{"compound": "Al3Mo2Cu", "space_group": "P4/mmm", "system": "on the lattice of Ti3Mo2Cu", "method": "HISS", "DOS near E_F (about ±0.2 eV) [states/eV per atom]": 0.365, "elastic stiffness coefficient c33 [GPa]": 58.21, "elastic stiffness coefficient c44 [GPa]": 53.38}
{"compound": "Y2TaNbSn2", "space_group": "P-4m2", "method": "DFT-HSE06", "lowest q = 0 optical phonon frequency ν_opt (minus sign if imaginary) [cm^-1]": 82.12}